Computed values

1. In-Ga-Zn oxide (amorphous, 3:2:1 metal atomic ratio), Ga atom (bonded to 4 O; 3.28 Å from the defect) at an O vacancy (charge 0; the missing O was bonded to 4 In; nearest metals In at 1.7 Å, In at 2.1 Å, In at 2.1 Å, In at 2.3 Å and Ga at 3.3 Å): HSE06 on r2SCAN geometries (remark: such values missed their lab check; a learned potential made the glass) ⁷¹Ga quadrupole coupling C_Q (eQV_zz/h) -18.3 MHz
2. H-passivated Si(001)-2×1, neutral Al atom on Si's site, simulation box cross-sectional area: 2.36 nm2: HSE06-D3(BJ)//r2SCAN+rVV10 (remark: a state is metallic, and so sensitive to the k-mesh; its electronic state is in doubt; its k-points omit Γ, so the gap may be too wide) theoretical gap of the thin slab with its surface states (with Al in the fourth atomic layer (between the dimer rows)) 0.09 eV, theoretical gap of the thin slab with its surface states (with Al in the ninth atomic layer) 0.15 eV, highest occupied level of the slab (with Al in the ninth atomic layer, relative to vacuum) -5.16 eV, lowest unoccupied level of the slab (with Al in the ninth atomic layer, relative to vacuum) -5.01 eV
3. Si0.5Ge0.5(100) 2×1 with a single Cl bonded to each dimer atom, etch step (*Ge)(*Si)GeCl2 + Cl(g) → (*Ge)GeCl3 + *Si• (Cl• breaking the Ge-Si back bond, from the Ge side; once the site has reacted with 1 Cl2), at a site where one Ge atom starts bonded to Cl at 2.18, Cl at 2.27, Si at 2.44, Ge at 2.53 Å, 1.22 nm² cell: transition-state theory on HSE06-D3(BJ)//r2SCAN+rVV10 with a CCSD(T) cluster correction (remark: this method missed its lab check on barriers; includes the strain of a crowded layer; one random arrangement of the alloy; semilocal DFT tends to lower or remove radicals' barriers; the path was followed in a higher electronic state; the saddle may be that of another motion; without the halogen atom's spin-orbit coupling) log10 of the rate per vacant site in s⁻¹ for barrier crossing from the gas phase, 1 Torr and 25 °C 4.1, log10 of the rate per vacant site in s⁻¹ for barrier crossing from the gas phase, 1 Torr and 250 °C 4.2, log10 of the rate per vacant site in s⁻¹ for barrier crossing from the gas phase, 1 Torr and 600 °C 4.2
4. gaseous AlCl, name: aluminium monochloride: G0W0@ωB97X-D3(BJ)//ωB97X-D3(BJ) (remark: not checked against measurements) negative of the energy of occupied level 2 relative to vacuum, counted from the highest, degenerate levels grouped 12.0 eV, negative of the energy of occupied level 3 relative to vacuum, counted from the highest, degenerate levels grouped 14.1 eV, negative of the energy of occupied level 4 relative to vacuum, counted from the highest, degenerate levels grouped 24.6 eV
5. surface-hydroxylated m-HfO2(-111) (2.3 OH_t and 2.3 OH_br per nm²), C atom (in C8H10O2Ru; bonded to O and Ru; one of 2 alike) of the adsorbed product of the step Ru(dmbd)(CO)3 → Ru(dmbd)(CO)2* + CO (dmbd = 2,3-dimethylbutadiene), θ = 0.76 nm⁻²: r2SCAN ΔSCF on r2SCAN+rVV10 geometries (remark: not checked against measurements; the product may have lower forms) core-level C 1s binding-energy shift (relative to C bonded to O and Ru in gaseous Ru(dmbd)(CO)3) -1.13 eV, initial-state part of the C 1s shift (relative to C bonded to O and Ru in gaseous Ru(dmbd)(CO)3) -0.17 eV, final-state (screening) part of the C 1s shift (relative to C bonded to O and Ru in gaseous Ru(dmbd)(CO)3) -0.96 eV
6. protolytic elimination of CH4 from SiClI2CH3 + HI to form SiClI3 in the gas phase: ωB97M-V//ωB97X-D3(BJ) (remark: this method missed its lab check on activation energies) activation enthalpy at 298 K relative to the separated reactants on the singlet surface 214.2 kJ/mol
7. free-standing wurtzite (P6_3mc) ZnO(0001) slab with 10 cation layers, (2×2) surface cell, 1 O²⁻ per 36 Å² transferred from the negative to the positive polar face: r2SCAN+rVV10 (remark: not checked against measurements; the relaxation didn't fully converge) fraction of the bulk polar displacement present at the slab centre, along the bulk polar direction 102 %, magnitude of the in-plane cation–anion polar displacement at the film center 0.001 angstrom, cation off-centering with respect to the anion sublattice in the middle of the film, toward the positive face 0.636 angstrom
8. non-crystalline Nb2O5, reaction Nb-O + NH3 → Nb-NH2 + H-O of one molecule with one Nb-O bond, at the bond with the lowest TS energy found: PBE0-D3(BJ) on r2SCAN+rVV10 geometries (remark: barely checked against measurements; a learned potential made the glass; probably about 0.2 eV too low, to judge by coupled cluster on molecules; the search is unsure in glasses with a metal) transition-state energy above the molecule's lowest state beside the bond 1.26 eV
9. zincblende GaP [F-43m], V_Ga–Te_P complex, charge +1, spin 3/2, about C3v symmetry, nucleus: Ga with 4 P at 2.35 to 2.37 Å, 2.36 Å from the atom with the most spin, mean of 3 alike: PBEsol on HSE06 geometries (remark: the ground state is unsure; not a gapped ground state in this method) Voronoi spin population of the atom 0.019 electrons
10. In-Ga-Zn oxide (amorphous, 2:1:2 metal atomic ratio), O atom (bonded to 2 In, 1 Ga and 1 Zn; 3.22 Å from the defect) at an O vacancy (charge +2; the missing O was bonded to 1 In, 1 Ga and 2 Zn; nearest metals Ga at 2.1 Å, Zn at 2.4 Å, In at 2.6 Å, Zn at 2.8 Å and In at 3.1 Å): r²SCAN (remark: not checked against measurements; a learned potential made the glass; includes a lasting rearrangement of the glass; without the cell's charged background, about 0.2 eV higher per unit of positive charge; with the core hole its sign may differ) initial-state oxygen 1s core-electron binding energy minus its mean value in the film without defects 0.57 eV, O 1s BE shift (initial state only, same atom, defective minus pristine) -0.11 eV
11. beta-Ga2O3 [C2/m], H_i–V_Ga complex, at the Ga site with 4 O neighbors (average distance 1.84 Å), spin moment 1 μB in the -1 charge state and 0 μB in the -2 charge state, with the -1 charge state in a metastable structure: HSE (remark: such values missed their lab check) 0 K emission peak width (FWHM) for capture of a CBM electron by the -1 charge state 0.59 eV
12. Cl-passivated Ge(110), reaction AsH3(g) + Cl* → AsH2* + HCl(g) (exchange with a surface group; the two bonds swap partners) at a surface Ge atom, slab model with a 1.36 nm² lateral cell: transition-state theory on rev-vdW-DF2//r2SCAN+rVV10 (remark: not checked against measurements; includes the strain of a crowded layer) log₁₀ of the rate of crossing the barrier from the gas, per free site, in s⁻¹, at p = 1 Torr and T = 300 °C -13.3, log₁₀ of the rate of crossing the barrier from the gas, per free site, in s⁻¹, at p = 1 Torr and T = 400 °C -11.0, log₁₀ of the rate of crossing the barrier from the gas, per free site, in s⁻¹, at p = 1 Torr and T = 500 °C -9.3, common logarithm of the rate constant in s⁻¹ for the adsorbed reactant to cross the barrier at 300 °C -6.1, common logarithm of the rate constant in s⁻¹ for the adsorbed reactant to cross the barrier at 400 °C -3.6, common logarithm of the rate constant in s⁻¹ for the adsorbed reactant to cross the barrier at 500 °C -1.8
13. Hf on Si's site near the interface of HfO2 on Si(001), 2.7 Å into the Si from interface 2, the lower (001) face of Si against HfO2, at a site bonded to 4 Si, Fermi level at the VBM of Si, against hcp Hf and Si: HSE (remark: one site in one model; not converged with the cell's size; a hybrid's energy for a metal is a doubtful reference; not checked against measurements) E_f (q = +1) 2.13 eV, E_f (q = 0) 2.06 eV
14. aqueous cleavage of the Si-N bond of SiCl(OH)2-NHSiH3 (a cluster model of nitride with leftover Cl) by H2PO4⁻, 3 additional explicit water molecules, 1 M etchant, associative mechanism: r2SCAN-D4/SMD//B3LYP-D4 (remark: this method missed its lab check) relative free energy of the product complex (PC) at 25 °C, with the sum of the isolated reactants set to zero -32.0 kJ/mol
15. HfSiO4 on (001) silicon, Si atom (bonded to 1 O at 1.67 Å, 2 Si at 2.36 to 2.37 Å and 1 Hf at 2.79 Å; 1.3 Å from the defect's centre; 0.4 Å into the Si from the interface) at an O vacancy (charge 0; 0.4 Å into the amorphous HfSiO4 from the interface) in a stack: r2SCAN ΔSCF on HSE06 geometries (remark: atoms' shifts narrowly missed their lab check; one small model of the interface; the frozen core made Si's shifts 12% too large in test molecules) Si 2p core-level shift relative to the same atom in the defect-free structure -1.07 eV
16. aqueous oxidation of the Si-C bond in SiF3-CH2SiH3, a cluster model of SiC or SiCO, by H2SO5, nonconcerted oxidation, 3 additional explicit H₂O, 1 M preformed etchant complex: ωB97M-V/SMD//B3LYP-D4 (remark: this method missed its lab check; probably too high, as this functional overestimates saddles with a long O-O bond) ΔE(TS2) relative to separated reactants, C-O formation with Si-C and O-O cleavage and H transfer 89.0 kJ/mol
17. product complex of the gas-phase ligand exchange Ir(hfac)(CO)2 + Zn(C2H5)2 → Ir(C2H5)(CO)2 + Zn(C2H5)(hfac), singlet; hfac: hexafluoroacetylacetonate: ωB97X-D3(BJ) S − S(separated reactants) at 298 K and 1 bar -185.8 J/(mol K), r_Ir–Zn (extra reactant–reactant bond) 2.47 angstrom, Mayer bond index of the additional Ir–Zn bond joining the two reactants 0.56, sum of Hirshfeld atomic charges Σq over the fragment from reactant 1 -0.09 e
18. rutile GeO2 (P42/mnm) with Hf on 4.17% of the Ge sites (1.5×10²¹ cm⁻³), periodic array of neutral dopants, at the undoped r2SCAN lattice, no spin-orbit coupling: r²SCAN (remark: not checked against measurements) number of free charge carriers in the host bands per impurity atom 0.00
19. thallium-doped GaAs (F-43m) with a dopant concentration of 3.4×10²⁰ atoms/cm³ (1.56% of the gallium replaced), periodically repeated neutral dopants, lattice constants fixed at the undoped r2SCAN values, no SOC: TASK on r2SCAN geometries (remark: the same calculation in HSE06 missed its lab check) theoretical shift in bandgap energy from the undoped to the doped crystal (host-like band edges) -0.032 eV
20. In-Ga-Zn oxide (amorphous, 2:3:1 metal atomic ratio), Ga atom (bonded to 5 O; 3.13 Å from the defect) at interstitial H (charge -1; as a hydroxyl; nearest metals Ga at 2.3 Å, Ga at 2.4 Å, In at 2.7 Å, In at 2.8 Å and In at 3.0 Å): r²SCAN (remark: such values missed their lab check; a learned potential made the glass; metals trap two of the electrons, and in HSE06 such forms are almost never as stable as charge +1; includes a lasting rearrangement of the glass) ⁷¹Ga quadrupole coupling C_Q (eQV_zz/h) 10.1 MHz, asymmetry parameter η of the electric field gradient tensor 0.13
21. supported Sb_3 cluster on bare RuO2(110), no chemical reaction with the support: GGA-PBEsol (remark: the same calculation in r2SCAN+rVV10 missed its lab check; the slab's magnetism may be an artefact) ΔE(upright or heaped − flat-lying) 1.30 eV
22. perovskite (CaTiO3)_8 containing 4 substitutional Pb at Ca positions, single SQS, zero stress, space group P42mc: r2SCAN+rVV10 (remark: not checked against measurements; functionals give different forms of the perovskite cell; one mode may be slightly unstable) maximum displacement d_max of O from its ideal site 0.36 angstrom
23. WN [Pm-3m], interstitial B diffusion, p(B2H6) = p(H2) = 1 bar, assuming a dilute solution and no compound formation: r2SCAN + harmonic transition-state theory (remark: not checked against measurements; a lower path may have been missed; beyond the dilute limit, so only a formal value) log10 P (permeability in atoms/m/s, T = 100 °C) -41.6, log10 P (permeability in atoms/m/s, T = 400 °C) -10.5, log10 P (permeability in atoms/m/s, T = 800 °C) 4.1
24. H-saturated Si(100)-2×1 (two H per dimer, one on each Si), band of the rock of CH3 bonded to C (mixed with the rock of CH2 bonded to two C; rock of CH2 bonded to C and Si; one mode per cell) at the reacting site after the step Si-H* + Si(nPr)Cl3 → Si-Si(nPr)Cl2* + HCl, computational cell 1.2 nm² in area: rev-vdW-DF2 (remark: the product may have lower forms) harm. freq. 781 cm^-1
25. gas-phase protolysis Rh(C2H4)2Cp + CH3C(O)OH → Rh(CH3C(O)O)(C2H4)2 + CpH: ωB97X-D3(BJ) length of the first reactant's rhodium–carbon bond undergoing reaction 2.20 angstrom, Mayer bond order (MBO) of the reactive Rh–C bond in the first reactant 1.83, Hirshfeld atomic charge on rhodium in reactant 1 0.37 e, length of the hydrogen–oxygen bond that reacts in the second reactant 0.97 angstrom, BO_Mayer(H–O) of the reacting bond in reactant 2 0.95
26. In-Ga-Zn oxide (amorphous, 1:3:2 metal atomic ratio), O atom (bonded to 2 Ga and 1 Zn; 2.79 Å from the defect) at an O vacancy (charge +2; the missing O was bonded to 2 Ga and 1 Zn; nearest metals Ga at 2.0 Å, Zn at 2.2 Å, Ga at 2.2 Å, Ga at 2.9 Å and Ga at 2.9 Å): HSE06 on r2SCAN geometries (remark: such values missed their lab check; a learned potential made the glass) ¹⁷O quadrupole coupling constant (C_Q) 5.56 MHz
27. Co substituting for Cu at the Σ5 (310)[001] symmetric tilt grain boundary in fcc Cu, one Co atom per 0.20 nm² of boundary, pulled along its normal at 0 K with the lateral lattice held, 40-site bicrystal 3.6 Å across at its narrowest with boundaries 12 Å apart, strain counted from the clean bicrystal's length, tension positive: GGA-PBEsol σ_n at ε = 0% 1.6 GPa, σ_n at ε = 3% 6.9 GPa, σ_n at ε = 6% 11.2 GPa, σ_n at ε = 9% 14.6 GPa, σ_n at ε = 12% 16.6 GPa, σ_n at ε = 15% 18.7 GPa
28. amorphous Ta2O5, reaction Ta-O + HCl → Ta-Cl + H-O of one molecule with one Ta-O bond, at one 1.89 Å bond picked for a low transition state, with the attacked Ta bonded to 5 O, and the leaving O to 2 Ta at an angle of 160° to the bond: rev-vdW-DF2 on r2SCAN+rVV10 geometries (remark: the same calculation in r2SCAN+rVV10 missed its lab check on reaction energies; a learned potential made the glass; the search is unsure in glasses with a metal; the attacked bond doesn't fully break) reaction energy ΔE referenced to the isolated molecule and the bare glass, negative if favorable 0.22 eV
29. W [Im-3m], ordered alloy with chromium at a site fraction x = 1/16 on the tungsten sublattice, W15Cr (Pm-3m), neutral cell, [100] uniaxial tension with lateral and shear stresses relaxed: r²SCAN (remark: run without spin, though a magnetic state lies lower at the highest stress) transverse strain ε_⊥ orthogonal to [010] and the load under an applied tensile strain of 1% -0.3 %, transverse strain ε_⊥ orthogonal to [010] and the load under an applied tensile strain of 2.5% -0.7 %, transverse strain ε_⊥ orthogonal to [010] and the load under an applied tensile strain of 5% -1.3 %, transverse strain ε_⊥ orthogonal to [010] and the load under an applied tensile strain of 7.5% -2.0 %, transverse strain ε_⊥ orthogonal to [010] and the load under an applied tensile strain of 10% -2.7 %, transverse strain ε_⊥ orthogonal to [010] and the load under an applied tensile strain of 12.5% -3.5 %
30. ZnTe (F-43m) with Cu on 6.25% of the Zn sites (1.1×10²¹ cm⁻³), periodic array of neutral dopants, at the undoped r2SCAN+rVV10 lattice, no spin-orbit coupling: TASK on r2SCAN geometries (remark: not checked against measurements; the mass is rough, as the band is strongly mixed) zone-folding-corrected Fermi velocity ratio v_F(doped)/v_F(undoped band) 0.91
31. amorphous In-Ga oxide (In:Ga = 1:5), Ga atom (bonded to 5 O at 1.91 to 2.00 Å), defect-free, quenched sample 6: HSE06 on r2SCAN geometries (remark: such values missed their lab check; a learned potential made the glass) ⁷¹Ga quadrupole coupling C_Q (eQV_zz/h) 15.1 MHz
32. bond scission of adsorbed CHCHCHCHCH that gives CHCHCHCH* and CH* on the Al-terminated (10-11) surface of Ni2Al3: r2SCAN+rVV10//rev-vdW-DF2 (remark: not checked against measurements) ΔE_r (each adsorbed species calculated separately) -0.75 eV